| formula | symmetry | system | method | remark | result |
|---|---|---|---|---|---|
| Co₂PtNiSi₄ (cobalt platinum nickel silicide) | Pm | - | PET-OMat-S (machine-learned potential) | - | heat of formation -0.56 eV atom⁻¹ |
| L12-ordered Fe₃Pt | - | (111)-oriented surface, film thickness 8.6 Å | PBE | - | magnetic moment per atom 2.22 μ_B/atom |
| WMo | Cmmm | (100) surface, 9.4 Å film | WC | doubtful: it includes the strain energy of another functional's geometry | surface formation energy 3.90 J/m² |
| wurtzite BN | - | (10-10)-oriented surface, film thickness 4.4 Å | PBE0@PBE | - | ionisation energy 6.94 eV |
| intermetallic PtInGa | F-43m | Ni on the Pt site (Ni(Pt)), substituted fraction x = 1/8 | PBEsol | - | lattice constant a 6.126 Å; doped-site bond distance d_avg, averaged over the 8 nearest neighbours 2.560 Å; relative change in volume per atom -1.736 % |
| MoSTe | Cm | atomically thin sheet, 3 monolayers | PBE+D3(BJ) | doubtful | E_vac − E_CBM 3.98 eV |
| ordered Al₀.₅Ga₀.₅As | Cm | (010)-oriented surface, film thickness 7.9 Å | r2SCAN | - | E_vac − E_CBM 3.73 eV |
| NaAlAsI | Fmmm | (110)-oriented surface, film thickness 14.7 Å | PBE | - | ionisation energy 4.26 eV |
| Ca₂CuO₂Br₂ | - | atomically thin sheet | r2SCAN+SOC | doubtful | DOS within ~0.4 eV of E_F 0.111 states/eV per atom |
| MgZnGeS₄ | Imma | - | r2SCAN | doubtful: the gap is so narrow that the bands may be inverted | hole eff. mass (directional harmonic avg.) 1.144 m0 |
| VSi2 | P3112 | Zn substituting for Si, 1 in 18 | LDA | doubtful: it includes the strain energy of another functional's geometry | substitutional energy 1.10 eV |
| In₂AlBSb₂As₂ | Cmm2 | - | PBE+D3(BJ) | - | V/N 25.8 Å³/atom |